First-principles data

Task: estimate the r2SCAN meta-GGA result for BaIr$_4$Ge$_6$ (Fmm2, orthorhombic).
Answer: average atomic basin volume of barium from Bader analysis 22.1 Å^3, average atomic basin volume of iridium from Bader analysis 20.5 Å^3 and average atomic basin volume of germanium from Bader analysis 16.9 Å^3

Task: estimate the HSE06 hybrid DFT result for C$_{38}$H$_{30}$N$_2$O$_2$ (P$\bar{1}$, triclinic).
Answer: computed band gap 2.91 eV